Calculated properties

When S impurity at the hcp Ru (10-12)[1-210] symmetric tilt GB (substitutional (Ru replaced), solute loading 1.46 atoms per nm²) is calculated with PBEsol + Landauer transport (remark: the same calculation in r2SCAN missed its lab check on pure metals' clean boundaries; may not be converged), the RA_doped − RA_clean is 0.039 fΩ m², the AR is 0.583 fΩ m², the 1 − T̄ (T̄ = mean electron transmission probability) is 50.3 % and the Landauer conductance divided by cross-sectional area is 0.8623 ×10¹⁵ S/m². When P occupying Ni sites at a symmetric tilt boundary in CsCl-type NiAl (Σ = 5, boundary plane (210), tilt axis [001]) (5.45 at/nm² of solute) is calculated with PBEsol + Landauer transport (remark: the same calculation in r2SCAN missed its lab check on pure metals' clean boundaries; the solute changed the boundary's structure; may not be converged), the RA_doped − RA_clean is 0.717 fΩ m², the AR is 1.50 fΩ m², the 1 − T̄ (T̄ = mean electron transmission probability) is 60.5 % and the Landauer conductance divided by cross-sectional area is 0.4034 ×10¹⁵ S/m². When Si at the Σ5 twist boundary on the (001) plane of bcc Mo (substitutional (Mo replaced), solute loading 2.01 atoms per nm²) is calculated with PBEsol + Landauer transport (remark: the same calculation in r2SCAN missed its lab check on pure metals' clean boundaries; may not be converged), the RA_doped − RA_clean is -0.040 fΩ m², the AR is 1.03 fΩ m², the 1 − T̄ (T̄ = mean electron transmission probability) is 56.8 % and the Landauer conductance divided by cross-sectional area is 0.5503 ×10¹⁵ S/m². When chlorine at a Σ7 (321)[-111] symmetrical tilt grain boundary in face-centered cubic copper (substitutional (Cu replaced), solute loading 1.05 atoms per nm²) is calculated with r2SCAN + Landauer transport (remark: this method missed its lab check on pure metals' clean boundaries; may not be converged), the RA_doped − RA_clean is 0.149 fΩ m², the AR is 0.305 fΩ m², the 1 − T̄ (T̄ = mean electron transmission probability) is 25.9 % and the Landauer conductance divided by cross-sectional area is 0.8483 ×10¹⁵ S/m². We ran PBEsol + Landauer transport on Mn segregated at the fcc Rh Σ5 (210)[001] symmetric tilt GB (substitutional (Rh replaced), solute loading 3.1 atoms per nm²) (remark: the same calculation in r2SCAN missed its lab check on pure metals' clean boundaries; what a magnetic solute adds depends strongly on the functional; may not be converged) and found that its RA_doped − RA_clean is 0.099 fΩ m², its AR is 0.417 fΩ m², its 1 − T̄ (T̄ = mean electron transmission probability) is 49.4 % and its Landauer conductance divided by cross-sectional area is 1.185 ×10¹⁵ S/m². When Si occupying Al sites at a symmetric tilt boundary in CsCl-type RuAl (Σ = 5, boundary plane (210), tilt axis [001]) (2.51 at/nm² of solute) is calculated with PBEsol + Landauer transport (remark: the same calculation in r2SCAN missed its lab check on pure metals' clean boundaries; may not be converged), the RA_doped − RA_clean is 0.24 fΩ m², the AR is 1.94 fΩ m², the 1 − T̄ (T̄ = mean electron transmission probability) is 72.2 % and the Landauer conductance divided by cross-sectional area is 0.3728 ×10¹⁵ S/m². When Cu substituting for Co at the Σ5 (310)[001] symmetric tilt grain boundary in fluorite CoSi2 (1.12 at/nm² of solute) is calculated with LAK + Landauer transport (remark: the same calculation in r2SCAN missed its lab check on pure metals' clean boundaries; a lower structure may exist; may not be converged), the RA_doped − RA_clean is 0.020 fΩ m², the AR is 2.50 fΩ m², the 1 − T̄ (T̄ = mean electron transmission probability) is 66.3 % and the Landauer conductance divided by cross-sectional area is 0.2655 ×10¹⁵ S/m². We ran r2SCAN + Landauer transport on Ta at the Σ5 (210)[001] symmetric tilt grain boundary in fcc Ir (substituting for Ir, 6.05 solute atoms per nm²) (remark: this method missed its lab check on pure metals' clean boundaries; may not be converged) and found that its RA_doped − RA_clean is 0.681 fΩ m², its AR is 1.14 fΩ m², its 1 − T̄ (T̄ = mean electron transmission probability) is 70.0 % and its Landauer conductance divided by cross-sectional area is 0.6157 ×10¹⁵ S/m². We ran r2SCAN + Landauer transport on the θ-CuAl2 (112)[1-10] symmetric tilt grain boundary with S replacing Al (1.21 at/nm² of solute) (remark: this method missed its lab check on pure metals' clean boundaries; may include another fault beside the boundary; a lower structure may exist; may not be converged) and found that its RA_doped − RA_clean is 0.172 fΩ m², its AR is 0.760 fΩ m², its 1 − T̄ (T̄ = mean electron transmission probability) is 43.1 % and its Landauer conductance divided by cross-sectional area is 0.5664 ×10¹⁵ S/m². When Ru on the Al site at the Σ5 (210)[001] symmetric tilt grain boundary of L1_2 Al3Sc (2.68 at/nm² of solute) is calculated with PBEsol + Landauer transport (remark: the same calculation in r2SCAN missed its lab check on pure metals' clean boundaries; may not be converged), the RA_doped − RA_clean is 0.99 fΩ m², the AR is 2.47 fΩ m², the 1 − T̄ (T̄ = mean electron transmission probability) is 58.9 % and the Landauer conductance divided by cross-sectional area is 0.2380 ×10¹⁵ S/m².